{"compound": "reaction Hhfac* → hfac* + H* on Rh(211)", "system": "Hhfac: hexafluoroacetylacetone (enol), hfac: hexafluoroacetylacetonate", "method": "r2SCAN+rVV10//rev-vdW-DF2", "remark": "the same calculation in rev-vdW-DF2 missed its lab check; the slab's lower magnetic state isn't used", "ETS − EIS, with the adsorbed reactant as initial state [eV]": 0.97, "apparent activation energy relative to the gas-phase reactant [eV]": -1.80}
{"compound": "underdense amorphous InGaZnO4 of density 4.75 g/cm³", "system": "In atom (with a share of the trapped electrons; neighbours O at 2.15, 2.27 and 2.28 Å; nearest metal In at 3.06 Å; 2.64 Å from the defect) at interstitial H (charge -1; as a hydroxyl; nearest metals Ga at 2.3 Å, Zn at 2.4 Å, In at 2.6 Å, Zn at 2.9 Å and In at 3.0 Å)", "method": "r2SCAN ΔSCF", "remark": "not checked against measurements; a learned potential made the glass; metals trap two of the electrons, and in HSE06 such forms are almost never as stable as charge +1; without the cell's charged background, about 0.2 eV higher per unit of positive charge", "In 3d core-level shift (CLS) from the mean In binding energy in the pristine film [eV]": -0.61}
{"compound": "GaN", "system": "interstitial Fe atom, defect charge +2, total spin 2, approximate point group Cs", "method": "HSE06", "total spin population on the Fe atoms [electrons]": 3.42, "total spin population on the Ga atoms [electrons]": 0.04, "total spin population on the N atoms [electrons]": 0.54}
{"compound": "amorphous TiO2 with 4.1 OH/nm²", "system": "reaction O-H* + HfCp(NMe2)3 → O-Hf(C5H5)(NMe2)2* + HNMe2 (HfCp(NMe2)3 = (cyclopentadienyl)tris(dimethylamido)hafnium), 1.46 nm² supercell", "method": "r2SCAN+rVV10", "remark": "not checked against measurements; one patch of a glass that a learned potential made", "final-state energy with products adsorbed, relative to reactants at infinite separation [eV]": -3.37, "net reaction energy with reactants and products at infinite separation [eV]": -1.85, "energy required to desorb the gaseous product [eV]": 1.52}
{"compound": "clean (0001) facet of Ru", "system": "reaction WF6 → WF5* + F*, 1.01 nm² supercell", "method": "rev-vdW-DF2//r2SCAN+rVV10", "remark": "r2SCAN+rVV10 missed its lab check on barriers; a higher saddle may lie on the way", "energy barrier with respect to the adsorbed state [eV]": 0.08, "transition-state level, with the zero of energy at the separated reactants [eV]": -0.54}
{"compound": "the reaction Pt(MeCp)(CH3)3(g) + SiH3CH3(g) → PtSi(s) + cyclo[C(CH2)CHCHCHCH](g) + 2 C2H4(g) + 4 H2(g)", "method": "optB88-vdW//rev-vdW-DF2", "remark": "this method missed its lab check, putting depositions too far uphill", "ΔE_elec of reaction [eV]": 1.06, "Gibbs reaction energy at 200 °C, all gases at 1 bar each [eV]": -2.48, "Gibbs reaction energy at 300 °C, all gases at 1 bar each [eV]": -3.08, "Gibbs reaction energy at 400 °C, all gases at 1 bar each [eV]": -3.68}
{"compound": "gas-phase reaction BF(OH)2 → BF(OH) + OH", "method": "a collision-limit estimate on ωB97M(2)//PBE0-D3(BJ)", "remark": "not checked against measurements", "log10 of the upper limit to the high-pressure-limit rate constant (s⁻¹) at 200 °C": -49.9, "log10 of the upper limit to the high-pressure-limit rate constant (s⁻¹) at 300 °C": -37.9, "log10 of the upper limit to the high-pressure-limit rate constant (s⁻¹) at 400 °C": -29.6}
{"compound": "bare Cu(110)", "system": "reaction MoCl5 → MoCl4* + Cl* (dissociative adsorption), 1.08 nm² cell", "method": "transition-state theory on rev-vdW-DF2//r2SCAN+rVV10", "remark": "r2SCAN+rVV10 missed its lab check on barriers", "log10 of the surface reaction rate constant in s⁻¹, starting from the adsorbed state, at 100 °C": 10.2, "log10 of the surface reaction rate constant in s⁻¹, starting from the adsorbed state, at 200 °C": 10.8, "log10 of the surface reaction rate constant in s⁻¹, starting from the adsorbed state, at 300 °C": 11.2, "log10 of the surface reaction rate constant in s⁻¹, starting from the adsorbed state, at 400 °C": 11.4}
{"compound": "CH3CHCHC_ad → CH2CHCHC_ad + H_ad on Al-terminated γ-TiAl (110)", "method": "rev-vdW-DF2", "remark": "not checked against measurements", "energy change of the surface reaction, each species adsorbed on its own [eV]": -0.17}
{"compound": "a free-standing (112) film of 3 cation layers cut from tetragonal (P42/nmc) HfO2", "system": "indexed on a 3.6 × 3.6 × 5.2 Å cell, bare, held to its symmetry", "method": "HSE06 on r2SCAN+rVV10 geometries", "remark": "not checked against measurements; keeps its phase only while its symmetry is held", "surface energy σ (mean of both faces) [J/m^2]": 1.8, "relative energy with the bulk monoclinic (P21/c) phase set to zero [meV per cation]": 1532.2, "unsigned vacuum potential jump ΔV_vac between opposite faces [eV]": 0.00}
{"compound": "Mo(110)-(2×1) with 0.5 ML of O in threefold hollow sites", "system": "Br atom (bonded to Hf, and to Mo of the surface) of intact adsorbed HfBr4, surface coverage 0.89 nm⁻²", "method": "r2SCAN ΔSCF on r2SCAN+rVV10 geometries", "remark": "its lab check passed, but had no case like this; partly dissociated, with a bond stretched by over 18%", "Br 3d5/2 binding energy (referenced to the Fermi level, calibrated to one measured line) [eV]": 69.15}
{"compound": "rock salt Al0.75Sc0.25N with Zr on 18.8% of the cation sites and compensating vacancies on 6.25% of the cation sites", "system": "stress-free, one quasi-random Al24Sc12Zr9N48 cell", "method": "r2SCAN", "remark": "the same calculation in r2SCAN+rVV10 missed its lab check", "ΔE vs. wurtzite (B4) [meV per formula unit]": 51.5}
{"compound": "Si(OH)3-N(SiH3)2 + 2 HF reaction in water (Si–N cleavage, silicon nitride cluster model)", "system": "explicit solvation by 3 extra waters, 1 molar etchant in preassociated form, associative channel", "method": "ωB97M-V/SMD//B3LYP-D4", "remark": "this method missed its lab check; ωB97M-V's Si-N barriers are far below those from measured etch rates", "gas-phase electronic contribution to the activation free energy at 25 °C [kJ/mol]": 32.7, "contribution of implicit solvation to the free energy of activation at 25 °C [kJ/mol]": -42.1, "vibrational zero-point term in the activation Gibbs energy at T = 25 °C [kJ/mol]": 14.6, "thermal enthalpy contribution to the Gibbs free energy of activation at 25 °C [kJ/mol]": -2.2, "contribution of the entropy of activation to ΔG‡ at 25 °C (−TΔS‡) [kJ/mol]": 59.8}
{"compound": "amorphous In-Ga oxide (In:Ga = 3:1)", "system": "O atom (bonded to 2 In and 1 Ga at 1.87 to 2.17 Å), defect-free, quenched sample 3", "method": "LAK on r2SCAN geometries", "remark": "such values missed their lab check; a learned potential made the glass", "¹⁷O quadrupole coupling C_Q (eQV_zz/h) [MHz]": 5.22}
{"compound": "pair of neutral H and W atoms in vacuum", "system": "most stable electronic state found, E = 0 for the dissociated atoms", "method": "scalar-relativistic PBE0", "remark": "not checked against measurements", "V(r = 0.07 Å) [eV]": 8086.8, "V(r = 0.1 Å) [eV]": 4608.5, "V(r = 0.125 Å) [eV]": 3159.0, "V(r = 0.15 Å) [eV]": 2266.6, "V(r = 0.2 Å) [eV]": 1262.8, "V(r = 0.25 Å) [eV]": 764.9}
{"compound": "beta-Si3N4", "space_group": "P63/m", "system": "B on Si's site next to P on Si's site, in its lowest form at each charge", "method": "HSE06", "remark": "the supercell may bias an open shell's anisotropy; its two charges lie on unlike sites or axes; not checked against measurements", "Fermi level above EV at which the stable charge state changes between +1 and 0, for a hydrostatic volume change of -1.5% [eV]": 0.291, "Fermi level above EV at which the stable charge state changes between +1 and 0, for a hydrostatic volume change of +1.5% [eV]": 0.318, "Fermi level above EV at which the stable charge state changes between +1 and 0, with -2% biaxial strain in the (001) plane [eV]": 0.152, "CTL (+1/0) from the valence band edge at -1% strain, [100] uniaxial loading, most favourable orientation [eV]": 0.278, "CTL (+1/0) from the valence band edge at +1% strain, [100] uniaxial loading, most favourable orientation [eV]": 0.329}
{"compound": "hydroxylated α-Al2O3(0001), with 15.3 bridging OH per nm²", "system": "reaction O-H* + ZnEt2 → O-ZnEt* + C2H6 (first ligand exchange), 1.37 nm² cell", "method": "r2SCAN+rVV10", "remark": "not checked against measurements", "pre-reaction adsorption energy, negative when bound [eV]": -0.92, "net reaction energy including product desorption, from separated reactants to separated products [eV]": -1.66, "E(adsorbed products) − E(separated reactants), before desorption [eV]": -1.98, "energy of desorption of the gaseous product [eV]": 0.32}
{"compound": "the gas-phase dissociation SnMe2(iPr) → SnMe(iPr) + CH3", "method": "B2GP-PLYP-D3(BJ)//ωB97X-D3(BJ)", "remark": "not checked against measurements", "dissociation energy at 0 K [eV]": 1.64}
{"compound": "AlN(0001) fully covered by NH2 and NH3 in a 3:1 ratio, one per top Al site", "system": "reaction N-H* + SiMe2(NMe2)2 → N-SiMe2(NMe2)* + HNMe2 (SiMe2(NMe2)2 = bis(dimethylamino)dimethylsilane), 1.00 nm² supercell, gas pressure 10 Pa", "method": "transition-state theory on r2SCAN+rVV10", "remark": "this method missed its lab check on sticking probabilities; the polar slab has an unscreened field", "Ea(from adsorbed state, 250 °C) in the Arrhenius rate law [eV]": 2.52, "log10 of the prefactor of the reaction from the adsorbed state in s⁻¹ at 250 °C": 8.9, "log k (base 10, k in s⁻¹) for the surface reaction from the adsorbed state at 250 °C": -15.4, "log10 of the fraction of impinging molecules that react at 250 °C": -28.2}
{"compound": "reaction Ni(Cp)* + O* → Ni* + cyclo[CH(O)CHCHCHCH]* on Ni(111)", "method": "r2SCAN+rVV10//rev-vdW-DF2", "remark": "the same calculation in rev-vdW-DF2 missed its lab check; the path may rise further; only an estimate, as no saddle converged", "Ea relative to separately adsorbed reactants [eV]": 1.46}
{"compound": "the aqueous cleavage of the Si-Br bond of SiH3-Br by OH⁻", "system": "3 further explicit waters, etchant at 1 mol/L, direct path with no adduct", "method": "PBE0-D3(BJ)/SMD//B3LYP-D4", "remark": "this method missed its lab check; the change with temperature is unreliable; rough, as its top isn't a saddle", "log10 of the Eyring rate constant per bond (s⁻¹) at 80 °C and 1 M etchant": 7.1}
{"compound": "reaction of adsorbed MoO(NH)(OH) to form adsorbed MoO(H2O)N at the molybdenum/nitrogen-terminated (001) face of beta-phase Mo2N", "method": "harmonic transition-state theory on RPBE//rev-vdW-DF2", "base-10 logarithm of the forward reaction rate constant in s⁻¹ at 200 °C": -0.6, "base-10 logarithm of the forward reaction rate constant in s⁻¹ at 300 °C": 1.9, "base-10 logarithm of the forward reaction rate constant in s⁻¹ at 400 °C": 3.6, "log10 of the reverse rate coefficient in s⁻¹ at 300 °C": 9.6}
{"compound": "amorphous Ta2O5 with 4.7 OH/nm²", "system": "bis(ethylcyclopentadienyl)ruthenium adsorbed on a full inhibitor layer of acetylacetone (enol) (bound by Hacac + OH* → C5H7O2* + H2O; 3.1 per nm²), less one molecule per cell,, 1.27 nm² supercell, gas pressure 10 Pa", "method": "transition-state theory on optB88-vdW//r2SCAN+rVV10", "remark": "not checked against measurements; one patch of a glass that a learned potential made; the slab has a lower form; with estimated vibrations", "log10 of the equilibrium fractional coverage by the intact molecule at 250 °C, ignoring reactions": -2.0}
{"compound": "perovskite SrTiO3", "system": "(111) film at +3% biaxial strain, space group Cc, pseudocubic axes a ≤ b ≤ c", "method": "LDA", "remark": "not checked against measurements", "unit-cell dimension a [Å]": 3.909, "cell parameter along the b axis [Å]": 3.909, "c lattice parameter [Å]": 3.910, "cell volume per formula unit [Å^3]": 59.67, "⟨B–X–B⟩ angle (B = octahedral cation, X = bridging anion) [°]": 169.6, "max. cell-angle deviation from 90° [°]": 1.8}
{"compound": "clean Si(001)-(2×1) under −1.5% biaxial strain", "system": "reaction Pb (adatom) + Si (top layer) → Pb (top layer) + Si (adatom) (an adatom's exchange into the top layer), 2.29 nm² surface cell", "method": "r2SCAN+rVV10", "remark": "not checked against measurements", "ΔE_rxn [eV]": 0.37}
{"compound": "monoclinic ZrO2", "space_group": "P21/c", "system": "Os on Zr's site, net spin 2 μB at charge +2 and 3 μB at charge +1", "method": "HISS", "remark": "a lower electronic state was found; such values missed their lab check", "reorganisation energy λ for q = +2, starting at the q = +1 equilibrium geometry [eV]": 1.33, "Huang-Rhys parameter for charge state +2, from the relaxed geometry of charge state +1": 33, "energy of the effective phonon mode at charge +2, 1D configuration coordinate for the +2/+1 transition [meV]": 35, "reorganisation energy λ for q = +1, starting at the q = +2 equilibrium geometry [eV]": 1.98, "Huang-Rhys parameter for charge state +1, from the relaxed geometry of charge state +2": 73, "energy of the effective phonon mode at charge +1, 1D configuration coordinate for the +2/+1 transition [meV]": 24}
{"compound": "anatase TiO2:Sn (1 Sn_Ti per 8 f.u.)", "system": "epitaxial (101) film at 0% misfit strain, P-42m symmetry, axes referred to the undistorted anatase cell", "method": "r2SCAN+rVV10", "remark": "not checked against measurements", "unit-cell dimension a [Å]": 3.792, "cell parameter along the b axis [Å]": 3.792, "c lattice parameter [Å]": 9.702, "cell volume per formula unit [Å^3]": 34.88}
{"compound": "gas-phase dissociative electron attachment e⁻ + SiEtF2 → SiEtF⁻ + F", "method": "PBE0-D3(BJ)//ωB97X-D3(BJ)", "remark": "not checked against measurements", "thermodynamic threshold (T = 0 K) [eV]": 4.65}
{"compound": "gaseous Mo(OAc)2⁻", "system": "sextet, anion of: bis(acetato)molybdenum", "method": "ωB97X-D3(BJ)", "remark": "a ground state's spin is unsure", "ZPVE [eV]": 2.747}
{"compound": "ordered Hf0.5Zr0.5O2", "space_group": "Pc", "system": "Si atom occupying a Hf lattice site complexed with a native O interstitial, polar orthorhombic phase, Hf and Zr in alternate (001) planes, charge +2, on the O site with 2 Hf at 2.13 to 2.25 Å and 2 Zr at 2.13 to 2.26 Å, atom: O with 1 O at 1.48 Å, 1 Hf at 2.06 Å and 1 Zr at 2.21 Å, part of the defect", "method": "PBEsol ΔSCF on r2SCAN geometries", "remark": "such values missed their lab check", "O 1s BE shift referenced to the mean over O sites in the pristine host [eV]": 2.53}
{"compound": "8-formula-unit cell of α-PbO2-phase TiO2 containing 1 La and 1 V in place of Ti atoms", "system": "most stable configuration found, fully relaxed cell", "method": "HSE06 on r2SCAN+rVV10 geometries", "remark": "the same calculation in r2SCAN+rVV10 missed its lab check; the rutile cell is partly reconstructed; the α-PbO2-type cell is partly reconstructed; these methods wrongly put other TiO2 phases below rutile; the α-PbO2-type cell's phonons weren't tested", "energy difference ΔE relative to the rutile structure [meV per formula unit]": 24.3}
{"compound": "(10-11) twin–matrix interface in TaN (structure type WC)", "method": "r2SCAN", "remark": "not checked against measurements", "excess energy of the grain boundary per unit area [J/m^2]": 1.628, "interface excess volume per area [Å]": 0.28}